{"compound": "a-SiO2 (1.4 free OH nm⁻²)", "system": "etch step (*O)SiF3 + HF(g) + NH3(g) → *OH + NH3(g) + SiF4(g) (HF breaking the last Si-O back bond, with NH3 as the proton's relay; once the site has reacted with 2 HF), at the Si that starts bonded to F at 1.56, F at 1.57, F at 1.58 and O at 1.59 Å, whose 1.59 Å bond breaks, 1.45 nm² cell", "method": "r2SCAN+rVV10", "remark": "one patch of a glass that a learned potential made; one site of one small amorphous model; the saddle covers only a later part of the step; the surface is metastable, as it has a lower form", "Si-F distance at the transition state (a bond that the reaction forms) [Å]": 1.57, "N-H distance at the transition state (a bond that the reaction forms) [Å]": 1.02, "O-H distance at the transition state (a bond that the reaction forms) [Å]": 1.26, "fluorine–hydrogen separation in the transition state for the bond that breaks [Å]": 3.16, "nitrogen–hydrogen separation in the transition state for the bond that breaks [Å]": 1.22, "silicon–oxygen separation in the transition state for the bond that breaks [Å]": 2.61}